Pm-3n Cr3Si(100) on Fm-3m ZrN(100) | r2SCAN+rVV10 | work of separation 3.81 J/m² | shortest distance across 1.98 Å | contact potential 1.98 eV
GaSb(110) (F-43m)/PbSe(110) (Fm-3m) interface | r2SCAN+rVV10 | work of separation 0.919 J/m² | shortest distance across 2.50 Å | interface dipole 0.501 eV
BiOI(001) (P4/nmm)/CuInSe2(110) (I-42d) interface | r2SCAN+rVV10 | work of separation 0.234 J/m² | shortest distance across 3.62 Å | interface dipole -0.190 eV
Pm-3m CsPbCl3(100) on I-4 ZnGa2Se4(001), fit 2 | r2SCAN+rVV10 | work of separation 0.799 J/m² | shortest distance across 2.27 Å | interface dipole -1.85 eV